Computed values

Within PBE+U, monoclinic Cr4Pb2O9F2 (C2/m) is found to have a formation energy from the elements of -2.01 eV per atom.